Simulation summary

With r²SCAN, we obtain for an In atom (neighbours O at 2.10, 2.11, 2.16 and 2.17 Å; nearest metal In at 3.15 Å; 1.96 Å from the defect) with the most spin in its sphere at an O vacancy (charge +1; the missing O was bonded to 2 In and 1 Ga; nearest metals In at 1.9 Å, In at 2.0 Å, Ga at 2.1 Å, Ga at 2.9 Å and In at 3.5 Å) in reduced-density amorphous InGaZnO4 (ρ = 5.24 g cm⁻³) (remark: not checked against measurements; a learned potential made the glass; this method's Ga and In couplings were 30 to 70% too small in two measured radicals; the isotropic part lacks core polarization; this form is never the stable one in HSE06) an isotropic ¹¹⁵In hyperfine coupling of 2452 MHz, a principal ¹¹⁵In hyperfine value (smallest in size) of 2396 MHz, a principal ¹¹⁵In hyperfine value (middle in size) of 2400 MHz and a principal ¹¹⁵In hyperfine value (largest in size) of 2561 MHz.